DFT results

formula; space group; theory; result
Sn; #64; r²SCAN; net magnetization 0.00 Bohr magnetons per atom
Rb2SiAs2; #72; HSEsol; calculated VBM–CBM gap 1.65 eV
silver barium sulfide (Ag2BaS2); #164; PBE; "volumetric mass density 5.68 g/cm^3; decomposition energy ΔEd (compound minus competing phases) 40 meV atom⁻¹; E_coh 3.51 eV atom⁻¹"
K4SeS2; R-3m; r2SCAN+rVV10; ε(0) 14.1
LiBO2; #39; r²SCAN; net magnetization 0.00 Bohr magnetons per atom
K2Fe2GeAs4; #132; r²SCAN; calculated VBM–CBM gap 0.09 eV
Eu2SiSe4; #122; r2SCAN+rVV10; net magnetization 2.00 Bohr magnetons per atom
gadolinium lutetium iron oxide (Gd2LuFeO6); #14; r²SCAN; average volume per atom 12.6 Å³/atom
Mn2CrI4Br3; #166; r2SCAN+rVV10; average volume per atom 32.4 Å³/atom
LaThAs2S2; #99; PBE; heat of formation -1.64 eV atom⁻¹
beryllium cobalt oxide (BeCo2O4); #227; r²SCAN; "volumetric mass density 5.62 g/cm^3; decomposition energy ΔEd (compound minus competing phases) 18 meV atom⁻¹; E_coh 5.30 eV atom⁻¹"
copper magnesium oxide (Cu3MgO4); #2; r²SCAN; heat of formation -1.25 eV atom⁻¹